At the scalar-relativistic r²SCAN level, a two-atom system of uncharged As and Hg in free space (lowest electronic state found, classical scattering by the repulsive part of the potential, by centre-of-mass energy) (remark: not checked against measurements) shows a σMT(E = 100 eV) of 4.89 Å², a σMT(E = 300 eV) of 3.21 Å², a σMT(E = 1000 eV) of 1.83 Å² and a σMT(E = 3000 eV) of 1.01 Å².
At the RPBE//r²SCAN+rVV10 level, HfCl4 adsorbed on TiN(111) with a full monolayer of O at the next-layer N lattice sites and 1/3 ML H bonded to O (0.93 nm² cell) (remark: not checked against measurements; includes a surface proton's move) shows an adsorption energy for molecular (undissociated) adsorption, negative if favourable of 0.16 eV.
At the HSE06-D3(BJ)//r²SCAN+rVV10 level, the etch step (*N)3Si(OH) + H2O(g) → (*N)2Si(OH)2 + *NH (H2O breaking the Si-N back bond) on β-Si₃N₄(101̄0) with NH₂ and NH coverages of 4.5 and 4.5 nm⁻² (1.32 nm² cell) (remark: not checked against measurements) shows a pre-reaction adsorption energy (negative = favorable) of -0.60 eV and an E(product) − E(separated reactants) at the best site found of -0.18 eV.
At the ωB97M-V//r²SCAN+rVV10 level, the reaction [C8H11O2Si]* + Ru(tmm)(CO)3 → [C8H11O2Si]Ru(tmm)(CO)2* + CO (Ru(tmm)(CO)3 = tricarbonyl(trimethylenemethane)ruthenium) at a full inhibitor layer of trimethoxy(phenyl)silane (bound by SiPh(OMe)3 + H* → SiC8H11O2* + CH4O; 2.1 per nm²) on a-SiO₂ with an OH site density of 4.1 sites/nm² (1.45 nm² cell) (remark: not checked against measurements; an unconfirmed saddle; one patch of a glass that a learned potential made; the slab has a lower form) shows a transition-state energy referenced to the reactants at infinite separation of 0.94 eV and a barrier height measured from the adsorbed state of 1.67 eV.
At the DFT (LDA) level, the Ruddlesden–Popper (RP) compound Ca₂ZrO₄ ((001) film at 0% biaxial strain, space group Pbca, the ideal Ruddlesden-Popper cell's axes a ≤ b, single domain at 0 K and fixed strain) (remark: not checked against measurements) shows a minimum principal static relative permittivity of 15.0, a second-largest eigenvalue of the total (electronic + ionic) dielectric tensor of 23.0 and a highest principal value of the static permittivity tensor of 24.2.
At the DFT-r2SCAN level, boron nitride [No. 216] (in shear on (111) along [11-2], other stresses relaxed) shows a length of the most stretched B–N bond at 17.5% shear strain of 1.628 Å, a length of the most stretched B–N bond at 21% shear strain of 1.643 Å, a length of the most stretched B–N bond at 24.5% shear strain of 1.658 Å, a length of the most stretched B–N bond at 28% shear strain of 1.675 Å, a length of the most stretched B–N bond at 30.6% shear strain of 1.683 Å and a length of the most stretched B–N bond at 31.5% shear strain of 1.702 Å.
At the r²SCAN+SOC + Boltzmann transport with a constant mean free path level, K₂SrIn₇ [No. 63] (r2SCAN structure, axes a < b < c) (remark: the same calculation in r2SCAN missed its lab check) shows a single-band carrier concentration at 295 K from the absolute value of the mean RH of 0.889 ×10²² cm⁻³ and a ratio of Hall mobility to mean free path (in nm) at 295 K of 1.54 cm2/V·s.
According to r²SCAN+rVV10, the reaction Br* + H* → HBr(g) (recombinative desorption) at two bonded surface atoms (Ge-Br and Ge-H) on otherwise H-passivated Si(110) surface (1.25 nm² cell) has a zero-point energy correction to the activation energy of -0.07 eV and a zero-point energy correction to the reaction energy to the separated products of -0.08 eV.
According to r²SCAN+rVV10, the reaction Si-H + CH3OH → Si-OCH3 + H2 of one molecule with one Si-H bond in a-SiCN:H (39 at.% H, Si₃₆N₂₂C₂₈H₅₄) (lowest found in a search over such bonds) (remark: this method missed its lab check on reaction energies; the glass is a bond-switching model) has an energy change on reaction (starting from the free gas and the empty glass, by-product lost to the gas phase, negative if energetically favoured) of -1.27 eV.
At the DFT-r2SCAN level, ZrO₂ (polar orthorhombic Pca2₁) doped with Fe on 18.8% of the cation sublattice and charge-balanced by vacancies on 4.69% of O sites (stress-free, one quasi-random Zr26Fe6O61 cell, uniform polarization reversal with oxygen crossing the cation planes, through Pbcm) (remark: not checked against measurements; includes an atom's hop to another site) shows an energy barrier to polarisation reversal, ΔEb of 130.2 meV per formula unit, an energy difference between the reversed and initial states at fixed dopant positions of -1.7 meV per formula unit and a Ps along c (ΔP/2) of 78.4 μC/cm2.
According to PBE0-D3(BJ) on r²SCAN+rVV10 geometries, the reaction Hf-N + NH3 → Hf-NH2 + H-N of one molecule with one Hf-N bond in Hf₂Si₂O₅N₂ with an amorphous structure (at one 2.01 Å bond picked for a low transition state and for a low product, with the attacked Hf bonded to 4 O and 2 N, and the leaving N to 2 Si and 1 Hf at angles of 121° and 138° to the bond) (remark: barely checked against measurements; a learned potential made the glass; other bonds change too; probably about 0.2 eV too low, to judge by coupled cluster on molecules; the search is unsure in glasses with a metal; the attacked bond doesn't fully break; a higher saddle may lie on the way) has a barrier height ΔE‡ relative to the infinitely separated molecule and glass of -0.28 eV.
According to DFT-r2SCAN, antipolar Pbca ZrO₂ co-doped with 3.12% Sc on the cation sublattice and 1.56% F on the anion sublattice (stress-free, one quasi-random Zr31ScO63F cell) (remark: not checked against measurements) has a pseudocubic short-axis length of 5.044 Å, a second-longest pseudocubic lattice parameter of 5.100 Å and a longest pseudocubic lattice parameter of 5.267 Å.
At the r²SCAN+rVV10 level, one HCl molecule in hydrogenated amorphous carbon with 36 atomic percent hydrogen (simulated as C₉₆H₅₄) (at one cell's bottleneck, in a ring of 25 C atoms, centred 1.47 Å from the nearest atom of the undisturbed glass, closest contact H to H 1.94 Å) (remark: the glass is a bond-switching model; for the intact gas, which may also react with the glass) shows a distance covered in the barrier-crossing hop of 6.5 Å, a net displacement of the most displaced host atom in the barrier-crossing event of 0.3 Å, a saddle-point energy of that single hop relative to its higher-energy endpoint (lower-precision settings) of 1.57 eV and a saddle-point energy of that single hop relative to its lower-energy endpoint (lower-precision settings) of 2.06 eV.
At the LAK on r²SCAN geometries level, a Ga atom (bonded to 4 O; 3.93 Å from the defect) at an O vacancy holding one H (charge +1; as H on metal; the missing O was bonded to 1 In, 1 Ga and 2 Zn; nearest metals Ga at 1.9 Å, In at 2.3 Å, Zn at 2.6 Å, Zn at 3.1 Å and In at 3.6 Å) in glassy InGaZnO₄ (remark: such values missed their lab check; a learned potential made the glass; includes a lasting rearrangement of the glass) shows a ⁷¹Ga NMR quadrupolar coupling parameter C_Q of 14.7 MHz.
According to DFT-HSE06, H_i near the Al₂O₃/GaN(0001) interface (5.1 Å into the amorphous Al2O3 from interface 1, the Ga face, (0001), of GaN against Al2O3, bonded to 1 O at charge +1, bonded to 1 Al at charge -1) (remark: one site in one model; includes a wider rearrangement of the stack; this method missed its lab check) has a +1/-1 CTL relative to the GaN VBM of 3.14 eV, an Ec − E(+1/-1), GaN of 0.07 eV, a +1/-1 CTL referenced to the VBM of amorphous Al₂O₃ of 4.09 eV and a depth of the (+1/-1) defect level below the conduction band edge of amorphous Al₂O₃ of 1.34 eV.
According to HISS, near-interface Al_Ga plus F in an a-Al₂O₃/a-InGaZnO₄ stack (0.4 Å into the amorphous InGaZnO4 from interface 1) (remark: one site in one model; a metastable level in HSE06; the glass itself may hold the carrier; includes a wider rearrangement of the stack; the same calculation in HSE06 missed its lab check) has a +2/+1 CTL referenced to the VBM of amorphous InGaZnO₄ of 2.92 eV and a +1/0 CTL referenced to the VBM of amorphous InGaZnO₄ of 2.59 eV.